Simulation summary

formula, space group, system, theory, remark, result, expt.
Al3InN4, P3m1, -1% (0001) biaxial strain, GGA-PBEsol, without LO-TO splitting, highest phonon wavenumber at q = 0 (without LO–TO splitting) 818 cm-1, -
ZnCaNI, R3m, -, PET-OMat-S (machine-learned potential), -, C11 111.0 GPa; C12 55.46 GPa; C13 17.79 GPa; C33 84.63 GPa; C44 -18.16 GPa, -
AgYOTe, P3m1, -, r2SCAN+D3(BJ)-ATM, -, density of states within about 0.2 eV of the Fermi energy 0.197 states/eV per atom; ⟨vF⟩ 2.571 10⁵ m/s, -
strontium lanthanum gallate, I4mm, -0.75% (110) biaxial strain, vdW-DF-cx, -, conduction-band effective mass 0.73 m_e, -
Zn3CdMg2O6, Cm, -2.25% uniaxial strain parallel to [001], GGA-PBEsol, doubtful: two programs disagree under PBEsol, directionally averaged hole effective mass (harmonic mean) 0.784 m_e, -
NiFeSi2O6, R-3, -, MACE-MPA-0 (machine-learned potential), -, GH 36.20 GPa; E_Hill 98.00 GPa; C11 224.2 GPa; C12 105.7 GPa; C13 61.46 GPa; C33 141.3 GPa, -
demicheleite-(Cl) (bismuth sulfochloride), -, -0.5% (001) biaxial strain, r2SCAN+D3(BJ), -, directionally averaged hole effective mass (harmonic mean) 0.791 m_e; E(ε) − E(0) 0.173 meV/atom; average of the two in-plane principal stresses (tension taken as positive) -0.191 GPa, -
antimony sulfide, -, "sheet, isotropic in-plane strain of +0.8%", GGA-PBE, -, conduction-band effective mass 0.23 m_e, -
B5NP2As2, R3m, -, GFN1-xTB (tight binding), -, cell volume per atom 11.3 Å3/atom, -
GaIn5Sb6, P-4m2, -, WC, -, calculated band gap 0.00 eV, -
Al2SiO5, C2/c, -, GGA-PBE, -, minimum distance from Al to any other atom 1.805 Å, -
Al2AsSb, Cm, -1.6% (100) biaxial strain, GGA-PBEsol, -, E(ε) − E(0) 5.718 meV/atom; average of the two in-plane principal stresses (tension taken as positive) -2.204 GPa, -
β-SnS, Cmcm, -, rev-vdW-DF2, -, formation enthalpy -0.59 eV per atom, "SnS (Pnma): formation enthalpy = -23 kcal/mol, or -0.499 eV/atom"
Mo2S3Te, Imm2, at a pressure of 6 GPa, DFT-LDA, -, calculated direct band gap 0.805 eV, -
SbBN2, P-6m2, -, rev-vdW-DF2, doubtful, unit cell dimension c 4.839 Å, -
GaCuCl4, P2/m, -, PBE+D3(BJ), doubtful, directionally averaged hole effective mass (harmonic mean) 4.772 m_e, -